At the LDA level, Ni5AuAgIn5 in Cm (remark: doubtful: it includes the strain energy of another functional's geometry) shows a formation energy per atom of -0.1 eV per atom. According to r²SCAN, HfSi$_{2}$Zr in P4/mmm, tetragonal has a formation energy per atom of -0.7 eV per atom.